DFT results

Crystal & Symmetry & Case & Functional & Remark & Result \\
\hline
Hf2ZrSnSe8 & - & nanosheet, +0.5% in-plane biaxial strain & PET-OMat-S (machine-learned potential) & - & energy relative to the unstrained cell 0.469 meV/atom; mean in-plane stress, positive in tension 0.353 N/m \\
WMoCuAl5 & P4/mmm & +0.75% shear, axes [110] and [001] & EAM (force field) & - & energy relative to the unstrained cell 0.123 meV/atom; shear stress 0.336 GPa \\
In2AlN3 & Imm2 & uniaxial strain ∥ [001]: -3.6%, transverse dimensions constant & SevenNet-l3i5+D3(BJ) (machine-learned potential) & - & energy relative to the unstrained cell 10.80 meV/atom; uniaxial stress, positive in tension -7.099 GPa \\
HfZrO3Te & - & sheet, +1% uniaxial strain along a shortest lattice vector & PBEsol & - & energy relative to the unstrained cell 0.846 meV/atom; uniaxial stress, positive in tension 1.458 N/m \\
β-cristobalite SiO2 & I-42d & +0.5% biaxial strain in the (001) plane & BKS (force field) & doubtful & energy relative to the unstrained cell 0.356 meV/atom; mean in-plane stress, positive in tension 0.672 GPa \\
ScAlB2N4 & Pm & -1% strain applied along the [001] axis & SevenNet-0 (machine-learned potential) & - & energy relative to the unstrained cell 0.763 meV/atom; uniaxial stress, positive in tension -2.828 GPa \\
TiHf2NbSi4 & Pmmm & +3.6% shear, axes [010] and [001] & PET-OMat-S (machine-learned potential) & - & energy relative to the unstrained cell 1.027 meV/atom; shear stress 0.484 GPa \\
Cd3F2Br2Cl2 & Fmmm & -1% strain applied along the [001] axis & PBE & - & energy relative to the unstrained cell 0.353 meV/atom; uniaxial stress, positive in tension -0.324 GPa \\
MoSeTe & P-6m2 & +2% (0001) biaxial strain, out-of-plane dimension fixed & PBE+D3(BJ) & - & energy relative to the unstrained cell 9.826 meV/atom; mean in-plane stress, positive in tension 3.588 GPa \\
PtNiCu2Al4 & Pmmm & biaxial ε∥ = -2%, (001) plane & PET-OMat-S (machine-learned potential) & - & energy relative to the unstrained cell 2.916 meV/atom; mean in-plane stress, positive in tension -1.669 GPa \\
InGa3SeS3 & P3m1 & -3% uniaxial strain along [0001] & optB88-vdW & - & energy relative to the unstrained cell 3.085 meV/atom; uniaxial stress, positive in tension -1.420 GPa \\
MnFe3 & Pm-3m & +1.5% (001) biaxial strain, out-of-plane dimension fixed & MACE-MPA-0 (machine-learned potential) & - & energy relative to the unstrained cell 3.630 meV/atom; mean in-plane stress, positive in tension 3.451 GPa \\
In2GaAlO6 & P-6m2 & -2.25% (0001) biaxial strain, out-of-plane dimension fixed & PBE & - & energy relative to the unstrained cell 16.53 meV/atom; mean in-plane stress, positive in tension -10.30 GPa \\
Mg3ZnO4 & Pmmm & -2% strain applied along the [100] axis & PET-MAD-S 1.6 (machine-learned potential) & - & energy relative to the unstrained cell 3.698 meV/atom; uniaxial stress, positive in tension -6.404 GPa \\
InGaO3 & R3c & biaxial ε∥ = -1%, (10-10) plane & MACE-MPA-0 (machine-learned potential) & - & energy relative to the unstrained cell 1.862 meV/atom; mean in-plane stress, positive in tension -2.628 GPa \\
WMoZn12 & R-3m & biaxial ε∥ = -4.5%, (0001) plane & MACE-MPA-0 (machine-learned potential) & - & energy relative to the unstrained cell 62.59 meV/atom; mean in-plane stress, positive in tension -14.87 GPa \\